{"formula": "ordered Ga₀.₂₅Al₀.₇₅P", "sg": "P-43m", "case": "In(Ga) center, atomically ordered alloy", "xc": "HSE06", "d_min(In–P), q = 0 [Å]": 2.51, "In dopant offset from the lattice site at q = 0 [Å]": 0.00}